Simulation summary

At the SOGGA11 level, orthorhombic BaCuGe3 [Fmm2, no. 42] shows a mean atomic volume of 22.1 Å³ per atom.

According to GGA-PBEsol, orthorhombic WCo2 [Immm, no. 71] has a mean atomic volume of 11.9 Å³ per atom.

According to MACE-MPA-0 (machine-learned potential), HfTi3O8 [Pm] (remark: doubtful) has a mean atomic volume of 18.2 Å³ per atom.

At the LDA level, hexagonal BaMgOPo [P63mc, no. 186] (biaxial ε_∥ = +1%, (0001) plane) shows a mean atomic volume of 27.4 Å³ per atom.